Crystal; Space group; Case; lab value; Method; Remark; Result
MgCu₂GeTe₄; #121; -; -; AMSET without the carriers' screening of phonons (r2SCAN's bands fitted to HSE06's, with spin-orbit coupling); -; "ratio of POP to total scattering rate for holes in the pristine crystal at T = 600 K 86 %; best-to-worst-axis S²σ ratio at 600 K from AMSET, at the hole concentration that maximises the best-axis S²σ 1.0; peak thermoelectric power factor (PF) for holes along the most favorable axis calculated with AMSET at 600 K 34.9 μW/(cm K²); AMSET-predicted p-type electrical conductivity at a carrier density of 10¹⁹ cm⁻³ and T = 600 K 156 S/cm; AMSET carrier mobility at a p-type doping level of 10¹⁹ cm⁻³ and T = 600 K 97 cm²/Vs"
LiSO3F; C2/m; -; -; r2SCAN+rVV10; -; total magnetic moment per atom 0.00 μB per atom
kesterite-type ZnCu₂GeTe₄; -; (123) face; -; r2SCAN+rVV10; -; surface energy 0.57 J/m²
PaC; #225; -; -; r²SCAN; -; total magnetic moment per atom 0.00 μB per atom
Sc₃YS₆; #11; -; -; r2SCAN+rVV10; -; total magnetic moment per atom 0.00 μB per atom
Sc3Sn7; Cmmm; -; -; r²SCAN; -; E_f -0.38 eV/atom
Ga₃CuHf₂; #8; (201̄) face; -; r2SCAN+rVV10; -; surface energy 1.91 J/m²
fresnoite-type VBa₂Si₂O₈; -; -; -; r2SCAN+U; the magnetic order is undecided; total magnetic moment per atom 0.00 μB per atom
Y3GaO6; Cmc21; temperature: 300, mass of: Ga, mass: 27.0; -; Boltzmann equation in r2SCAN, with Ga's mass set to 27; -; "coherence fraction κC/(κP + κC) at 300 K from r2SCAN BTE calculations with one element's mass modified 7.62 %; Γ_4ph/Γ_total of heat-carrying phonons at 300 K (r2SCAN, BTE, mass of one element changed) 4.7 %; κ-weighted median phonon MFP at 300 K with mass substitution on one element (Boltzmann transport, r2SCAN meta-GGA) 49.0 nm; lattice thermal conductivity along the a axis at 300 K from the Boltzmann transport equation in r2SCAN with the atomic mass of one element changed 5.55 W/m-K; b-axis lattice thermal conductivity at 300 K (BTE, r2SCAN) with the atomic mass of one element changed 4.48 W/m-K; r²SCAN Boltzmann transport lattice thermal conductivity κ_lat along c at 300 K with an artificial mass for one element 7.09 W/m-K"
In₂PdBa₃; #15; -; -; r²SCAN; -; bulk modulus 25 GPa
Al₂CaO₄; #4; -; -; r²SCAN; -; "G-modulus 50 GPa; modulus of elasticity in tension 126 GPa"
SrBa₂O₃; #71; -; -; r2SCAN+rVV10; -; E_f -2.88 eV/atom
MgAl2GeN4; Pmn21; -; -; r2SCAN+rVV10; -; bulk modulus 189 GPa
YZr4N5; I4/m; -; -; r²SCAN; -; mean atomic volume 12.5 A^3/atom
RhAgK₂Br₆; #164; -; -; r²SCAN; -; ε∞ (r2SCAN) 3.73
RhNaTe₂; #164; -; -; r2SCAN+rVV10; -; bulk modulus 51 GPa
thortveitite-type Mg₂P₂O₇; -; -; Mg2P2O7 (monoclinic, P21/c): density = 3.06 g/cm³; r²SCAN; -; "D_calc 3.17 g/cm3; ΔE vs. competing phases -18 meV atom⁻¹; atomization energy per atom 5.49 eV/atom"
ordered Mg₀.₂Hg₀.₈Te; #82; -; -; r²SCAN; -; computed minimum direct energy gap 0.22 eV
AlGa₄Ir; #140; (310) face; -; r²SCAN; -; surface energy 1.10 J/m²
AlMgCa; #74; -; -; r²SCAN; -; total magnetic moment per atom 0.00 μB per atom
NdCrB4; Pbam; -; -; r²SCAN; -; bulk modulus 192 GPa
SnInAg₅; #11; -; -; r²SCAN; -; electron-phonon resistivity at 300 K 10.9 micro-ohm cm
AlGaCu₂O₄; #164; -; -; a model fitted to full electron-phonon transport (PBEsol, on bands fitted to HSE06's); -; maximum p-type power factor (direction-averaged, from a model fitted to full matrix elements) 56 μW/(cm K²)
Ti5Sn2C3; R-3m; (01-18) surface; -; r²SCAN; -; electron work function 3.47 eV